When YPt2Ga3 (No. 191) is calculated with DFT (r2SCAN), the calculated bandgap energy is 0.00 eV. When Sn2PbSTe2 (Cm) is calculated with DFT (r2SCAN) (remark: doubtful: this method may have relaxed the cell to another structure than the given one), the calculated bandgap energy is 0.54 eV. We ran hybrid DFT (HSE06) on SrCaSb (I4/mmm) (at 2 GPa) and found that its calculated bandgap energy is 0.51 eV. When Th2N2Se (No. 164) (-2% uniaxial strain parallel to [1-100]) is calculated with hybrid DFT (HSE06), the calculated bandgap energy is 2.31 eV. When Ga3NPSb (No. 156) (at 8 GPa) is calculated with hybrid DFT (HSE06), the calculated bandgap energy is 0.00 eV. When Ba2Zn4Al2SiGe (No. 38) is calculated with HISS, the calculated bandgap energy is 0.00 eV. When BaSr3C8 (No. 5) is calculated with GW (G0W0 from r2SCAN), the calculated bandgap energy is 4.42 eV. When MoPt3 (No. 194) is calculated with AM05, the calculated bandgap energy is 0.00 eV. We ran hybrid DFT (HSE06) on MgYScHfO6 (No. 146) (-1.2% biaxial strain parallel to (0001)) and found that its calculated bandgap energy is 6.43 eV. When CsKAuP (No. 40) is calculated with DFT-LDA, the calculated bandgap energy is 1.00 eV. We ran HISS on Pd4Ge (No. 10) and found that its calculated bandgap energy is 0.00 eV. We ran HSE06@PBE on NaNO2 (Imm2) (at 10 GPa) and found that its calculated bandgap energy is 4.03 eV. Measurements on NaNO2 (Imm2) at ambient pressure find an optical gap of 3.14 eV (single crystal, 298 K, approximate, optical absorption edge).